Crystal; Space group; Case; Theory; Result
GeSi3; P2/m; -0.5% biaxial strain in the (010) plane; DFT-PBEsol; mean atomic volume 20.5 Å³/atom
Sc3Pd2Ni; P4/mmm; -3% uniaxial strain along [110]; MACE-MPA-0 (machine-learned potential); "energy difference ΔE with respect to the unstrained lattice 5.115 meV per atom; uniaxial stress (+ tensile, − compressive) -3.066 GPa"
manganese iron zinc nitride (MnFe2ZnN); P4/mmm, #123; biaxially strained by +2% in the (110) plane, cell otherwise fixed; DFT-r2SCAN; "near-Fermi-level density of states (DOS, window half-width ≈ 0.2 eV) 0.450 states/eV per atom; spin polarization near the Fermi level -66.99 %; highest spin moment of any atom 3.312 Bohr magnetons; energy difference ΔE with respect to the unstrained lattice 10.54 meV per atom; average of the two in-plane principal stresses (tension taken as positive) 6.966 GPa"
ordered WGe0.5Si1.5; P4/nmm, #129; -; DFT-r2SCAN; "a-axis lattice constant 4.583 angstrom; c lattice constant 7.893 angstrom; theoretical density 10.51 g cm⁻³; mean nearest-neighbor separation 2.601 angstrom"